Calculated properties

β-Al₁.₂₅In₀.₂₅Ga₀.₅O₃/β-Al₁.₂₅Ga₀.₇₅O₃ interface (substrate: β-Al₀.₇₅In₀.₂₅GaO₃(010)) | a dielectric-dependent hybrid with spin–orbit coupling | E_c(β-Al₁.₂₅Ga₀.₇₅O₃) - E_c(β-Al₁.₂₅In₀.₂₅Ga₀.₅O₃) 0.537 eV | calculated energy gap of β-Al₁.₂₅In₀.₂₅Ga₀.₅O₃ 5.93 eV | calculated energy gap of β-Al₁.₂₅Ga₀.₇₅O₃ 6.40 eV
Al₀.₁₈₇₅Ga₀.₈₁₂₅As/In₀.₁₂₅Ga₀.₈₇₅As interface (substrate: GaAs(001)) | HSE06 with spin–orbit coupling | E_c(In₀.₁₂₅Ga₀.₈₇₅As) - E_c(Al₀.₁₈₇₅Ga₀.₈₁₂₅As) -0.274 eV | E_v(Al₀.₁₈₇₅Ga₀.₈₁₂₅As) - E_v(In₀.₁₂₅Ga₀.₈₇₅As) -0.171 eV | calculated energy gap of Al₀.₁₈₇₅Ga₀.₈₁₂₅As 1.53 eV | calculated energy gap of In₀.₁₂₅Ga₀.₈₇₅As 1.09 eV